We ran r2SCAN on SnZn15Ge16As8P24(001) surface (space group P1) and found that its γ_surf is 0.78 J/m2.

We ran r2SCAN on γ-indium(III) selenide and found that its formation enthalpy is -0.69 eV per atom. In experiments on In2Se3 (hexagonal), the formation enthalpy is -343 kJ/mol.

When ordered AlSb0.5As0.5 (space group I-42d) is calculated with HSE06 with spin-orbit coupling, the HSE06+SOC band gap is 1.68 eV, the spin-orbit split-off energy Δ_SO (HSE06) is 0.530 eV, the VB-edge spin splitting Δ_v from HSE06 is 0.000 meV, the HSE06 k-linear spin-splitting coefficient at the VBM is 0.07 eV Å, the HSE06 Rashba fraction of the VBM spin texture is 0.00 % and the proportion of spin along one axis at the top of the valence band (HSE06 functional) is 51 %.

When TiAl4O8 (space group C2/m) (start: r²SCAN) is calculated with G₀W₀@r2SCAN, the smallest direct energy gap from single-shot GW with r²SCAN orbitals and eigenvalues is 5.20 eV and the direct QP gap minus fundamental QP gap (G_0W_0 from r2SCAN) is 0.01 eV.

When ordered MgSe0.0625S0.9375(100) surface (space group I-43m) is calculated with r2SCAN, the γ_surf is 1.34 J/m2.

When Ti4NiSi4 (space group Pnma) is calculated with r2SCAN, the shear elastic modulus is 108 GPa and the modulus of elasticity is 265 GPa.

When 2H-silver cobalt oxide (space group P63/mmc) is calculated with r2SCAN+rVV10, the formation enthalpy is -1.04 eV per atom.

When LTO NiLa2O4 is calculated with r2SCAN+U, the ρ_calc is 6.96 g/cm³ and the decomposition energy (negative if stable) is 10 meV atom⁻¹. In experiments on NiLa2O4 (Fmmm), the density is 7.02 g/cm³ (powder, 298 K, from literature cell parameters, X-ray density).

When YRbCs2Br6(110) surface (space group Fm-3m) is calculated with r2SCAN, the γ_surf is 0.12 J/m2.

When alpha-zirconium diantimonide(100) surface is calculated with r2SCAN, the γ_surf is 0.90 J/m2.

We ran the study of a defect (r2SCAN+rVV10, against HSE06's band edges, with one trapped carrier's self-interaction removed) on a sodium atom occupying a cadmium lattice site in ordered CdTe0.75Se0.25 (space group Pmm2) and found that its defect formation energy E_f (E_F at midgap, most favorable chemical potentials) is 0.46 eV.

When NbSc5N6 (space group C2/m) is calculated with r2SCAN, the volume is 11.1 Å3/atom.

When a dilute In impurity in ordered W0.75Mo0.25 (space group Fm-3m) is calculated with r2SCAN, the E_sol(In) is 1.49 eV, the In solution enthalpy at saturation is 1.56 eV, the change in crystal volume on incorporating a single indium impurity is 3.5 Å3 and the In–vacancy binding energy is 0.64 eV.

When IrMgO4 (space group P2/c) is calculated with HSE06, the calculated band-gap energy is 1.67 eV.

We ran r2SCAN+U on Cu20O8(AsO4)7(SeO4) (space group P1) and found that its formation enthalpy is -1.03 eV per atom.

When AlCdZr2 (space group P4/mmm) is calculated with r2SCAN, the volume is 20.4 Å3/atom.

We ran the study of a defect (r2SCAN, against HSE06's band edges, with one trapped carrier's self-interaction removed) on a thallium atom occupying a silicon lattice site in strontium metasilicate (space group Pm-3m) and found that its defect formation energy E_f (E_F at midgap, most favorable chemical potentials) is 1.65 eV.

We ran r2SCAN+rVV10 on Zn2MgSe3 (space group Cc) and found that its volume is 23.6 Å3/atom.

We ran RPBE on W2Si (space group Fddd) (slab: large) and found that its DFT-RPBE H2O adsorption energy is -0.68 eV, its DFT-RPBE NH3 adsorption energy is -1.16 eV and its H2O adsorption energy minus NH3 adsorption energy using the RPBE functional is 0.484 eV.

We ran r2SCAN+U+rVV10 on WMo2O6 (space group P42/mnm) and found that its largest local moment is 1.66 μB, its volume magnetization μ_0M is 0.00 T and its energy by which FM order is favored over the best competing order is -67 meV per magnetic atom.

We ran G₀W₀@r2SCAN (with r2SCAN's spin-orbit coupling added) on Zn2SrP2 (space group P-3m1) and found that its calculated lowest direct energy gap at the G0W0 level including spin–orbit interaction is 1.87 eV and its calculated G₀W₀+SOC gap difference E_g(direct) − E_g(fundamental) is 0.22 eV.

When nickel sulfate (space group Cmcm) is calculated with r2SCAN, the shear elastic modulus is 60 GPa and the modulus of elasticity is 148 GPa.

When the (001) surface of tetragonal WSi2 (space group I4/mmm) is calculated with the study of adsorption in HSE06+D4 (starting from r2SCAN's structures), the O* adsorption energy ΔE_ads (hybrid DFT, HSE06+D4) is -0.383 eV.

We ran r2SCAN+rVV10 on sodium tetrachloroindate(111) surface (space group Pbcn) and found that its γ_surf is 0.24 J/m2.

We ran r2SCAN on InY2Ge2(210) surface (space group P4/mbm) and found that its γ_surf is 0.85 J/m2.

When CuAg2PSe4 (space group I-42m) is calculated with r2SCAN+rVV10, the net magnetization is 0.00 Bohr magnetons per atom.

When Fe8Ga (space group I4/mmm) is calculated with r2SCAN, the largest local moment is 2.78 μB, the volume magnetization μ_0M is 2.26 T, the Fermi-level spin polarization magnitude is 41 % and the energy by which FM order is favored over the best competing order is 219 meV per magnetic atom.

When Y4AsSe3(001) surface (space group I4/mmm) is calculated with RPBE (remark: on the Y2AsSe side of (001), next to Y), the dissociative chemisorption energy of H2O with fragments on neighbouring sites at the RPBE level is -1.00 eV.

We ran r2SCAN+rVV10 on phosphorus tetroxide (space group C2/c) and found that its net magnetization is 0.00 Bohr magnetons per atom.

When alpha-scandium oxyhydroxide is calculated with HSE06, the calculated min. direct gap is 6.61 eV, the ρ_calc is 3.27 g/cm³ and the decomposition energy (negative if stable) is -3 meV atom⁻¹. Measurements on ScO(OH) (orthorhombic, Cmcm) find a density of 3020 kg/m³.

We ran r2SCAN on the (302) surface of BaY2S4 (space group Pnma) and found that its γ_surf is 0.81 J/m2.

We ran r2SCAN+U ΔSCF, scaled to measurement on orthorhombic perovskite strontium hafnate (space group Pnma) and found that its estimated energy of the first Ce³⁺ 4f–5d absorption band is 4.18 eV.